According to r²SCAN, Ba$_{2}$PdH$_{4}$ (No. 62) has an elastic constant (C11) of 68.2 GPa, an elastic constant (C12) of 23.2 GPa, an elastic constant (C13) of 25.6 GPa, an elastic constant (C22) of 76.7 GPa, an elastic constant (C23) of 24.8 GPa and an elastic constant (C33) of 73.7 GPa.
At the r²SCAN level, La$_{4}$YAg (No. 123) shows a resistivity times mean free path along worst axis of 48.0 ×10⁻¹⁶ Ω m² and a spin polarisation of current of -30 %.
At the r2SCAN+rVV10 level, Sc$_{3}$In$_{3}$TiSe$_{8}$ (No. 166) shows an elastic constant (C11) of 90.2 GPa, an elastic constant (C12) of 22.1 GPa, an elastic constant (C13) of 19.3 GPa, an elastic constant (C33) of 61.5 GPa, an elastic constant (C44) of 27.0 GPa and an elastic constant (C14) of -9.6 GPa.
At the r2SCAN+U level, BaTb$_{2}$NiO$_{5}$ (No. 71) shows a mean Bader charge (Ba) of 1.55 e, a mean Bader charge (Tb) of 2.13 e, a mean Bader charge (Ni) of 1.25 e and a mean Bader charge (O) of -1.41 e.
At the r2SCAN+rVV10 level, Cs$_{2}$TlAg$_{3}$Cl$_{6}$ (No. 123) shows an electron density of states mass of 0.47 m_e, an effective density of conduction states at 300 K of 8.1e+18 per cm³, a distance to the next conduction band of 0.51 eV, a hole mass of 0.70 m_e, a hole density of states mass of 1.7 m_e and an effective density of valence states at 300 K of 5.6e+19 per cm³.
According to r²SCAN, HfRhPdPt (No. 47) has a states at Fermi level with spin-orbit coupling of 0.84 per eV per atom.
According to r²SCAN, GaAlO$_{3}$ (No. 33) has an elastic constant (C11) of 395 GPa, an elastic constant (C12) of 167 GPa, an elastic constant (C13) of 134 GPa, an elastic constant (C22) of 323 GPa, an elastic constant (C23) of 130 GPa and an elastic constant (C33) of 328 GPa.
At the r2SCAN+rVV10 shifted to the HSE06 gap level, C$_{10}$H$_{14}$O$_{3}$S$_{2}$ (No. 4) shows a refractive index at long wavelengths of 1.76, an electronic permittivity of 3.09, a refractive index at 589 nm of 1.80, a birefringence at long wavelengths of 0.093, a birefringence at 589 nm of 0.115 and a Abbe number of 23.
According to r2SCAN+U, Ag$_{3}$Fe(AsO$_{4}$)$_{2}$ (No. 12) has an electrons per atom (filled shells, As 4p) of 1.2, a band centre from the valence band top (filled shells, As 4p) of -5.91 eV, an electrons per atom (filled shells, O 2p) of 5.0 and a band centre from the valence band top (filled shells, O 2p) of -3.72 eV.
At the r2SCAN+U level, MnVO(PO4) (P-1) shows a distance to the next valence band of its spin of 0.00 eV.
According to r2SCAN+rVV10, Zr$_{4}$PTe$_{4}$ (No. 12) has a permittivity at 633 nm (ε1) of 9.4 and a permittivity at 633 nm (ε2) of 20.
According to r2SCAN+rVV10, Ra2IBrF2 (P4mm) has a distance to the next valence band of 0.00 eV.